Simulation summary

Task: estimate the PBE0-D3(BJ)//ωB97X-D3(BJ) result for the gas-phase ligand exchange SiH2I2 + Al(N(CH3)2)3 → SiHI2N(CH3)2 + AlH(N(CH3)2)2 (remark: not checked against measurements; the saddle lies below the separated products; part of the path wasn't followed, so the barrier may be higher; a far lower saddle may exist).
Answer: transition-state enthalpy at 298 K (relative to the separated reactants, singlet path) -15.8 kJ/mol

Q: What does HSE06 on r²SCAN geometries give for a Zn atom (bonded to 4 O; 3.98 Å from the defect) at an O vacancy holding one H (charge +1; as H on metal; the missing O was bonded to 4 Zn; nearest metals Zn at 1.9 Å, Zn at 2.0 Å, Zn at 2.1 Å, Zn at 2.7 Å and Zn at 3.4 Å) in amorphous In-Zn oxide (In:Zn = 1:3) (remark: such values missed their lab check; a learned potential made the glass)?
A: The quadrupole coupling C_Q of ⁶⁷Zn is 25.9 MHz.

Q: What does DFT-PBEsol give for interstitial Ga (Ga(i)) diffusion in C-type yttrium sesquioxide (path: the lowest for long-range travel, charge +3) (remark: not checked against measurements)?
A: The migration barrier is 1.29 eV, the migration volume (positive if pressure raises the barrier) is -3.1 Å³, the slope of the migration barrier with tensile biaxial strain in the (001) plane (minimum over orientations) is -18 meV/%, the slope of the migration barrier with tensile biaxial strain in the (001) plane (maximum over orientations) is 64 meV/%, the slope of the migration barrier with tensile strain under uniaxial stress along [110] (minimum over orientations) is -51 meV/% and the slope of the migration barrier with tensile strain under uniaxial stress along [110] (maximum over orientations) is 81 meV/%.

Task: estimate the r²SCAN + transition-state theory result for interstitial H in amorphous InGaZnO4 of low density (5.53 g/cm³) (mean over sites) (remark: a learned potential made the glass; not checked against measurements).
Answer: log10 of the lowest-barrier hop's rate per second (charge +1, the proton moves to another O, at 100 °C) 4.6 and log10 of the lowest-barrier hop's rate per second (charge +1, the proton moves to another O, at 250 °C) 6.9